First-principles data

- KMg4Sb3 (P4/mmm): DFT (r2SCAN) mean electron mass 0.39 electron masses
- ordered MgSe$_{0.5}$Te$_{0.5}$ (No. 122), at 4.5 GPa: vdW-DF volume 28.9 Å³ per atom
- Ru4RhAl (P-6m2): DFT (r2SCAN) resistivity times mean free path, ρλ (along c) 18.80 10⁻¹⁶ Ω m²
- In$_6$NP$_2$As$_3$ (No. 156): GFN1-xTB (tight binding) (remark: without LO-TO splitting) top optical phonon 441 cm⁻¹
- CaYPt2 (Amm2): BLYP volume 23.8 Å³ per atom
- 2H-YCuO$_2$ (No. 194), -1.6% biaxial strain in the (10-10) plane: PBE0 calculated smallest direct gap 4.817 eV
- B$_4$PAsSb$_2$ (No. 121), -1.5% biaxial strain in the (001) plane: DFT (LDA) volume 14.5 Å³ per atom
- Na$_2$TlInI$_4$ (No. 10): r²SCAN50 calculated smallest direct gap 5.227 eV
- SrPdO3 (C2/m), +1% biaxial strain in the (010) plane: hybrid DFT (HSE06) calculated band gap 3.07 eV
- MgZnBe2Se4 (I-4): r²SCAN+D3(BJ)-ATM static permittivity 8.1
- Nb$_3$Mo$_3$AgAl (No. 146): BEEF-vdW density of states within about 0.2 eV of the Fermi level 1.117 states/eV per atom
- Sc$_4$Ga$_2$N (No. 139): vdW-DF2 density of states within about 0.2 eV of the Fermi level 0.625 states/eV per atom
- GaAl2N3 (Imm2), +1% biaxial strain in the (001) plane: DFT (PBEsol) (remark: without LO-TO splitting) top optical phonon 707 cm⁻¹
- Zr$_2$SbS (No. 160): optB86b-vdW density of states within about 0.2 eV of the Fermi level 0.602 states/eV per atom, mean Fermi velocity 4.810 10⁵ m/s
- Ca$_2$MgO$_3$ (No. 164): DFT (PBEsol) elastic Debye temperature 692.0 K
- Sr$_2$GeO$_4$ (strontium orthogermanate) (No. 11): DFT (r2SCAN) volume 15.7 Å³ per atom